Simulation summary

| Compound | Symmetry | Method | Average distance from Ga to its 5 nearest neighbors [Å] | Average distance from In to its 5 nearest neighbors [Å] |
|---|---|---|---|---|
| AlIn2GaO4F4 | Cm, monoclinic | PBEsol | 1.953 | 2.062 |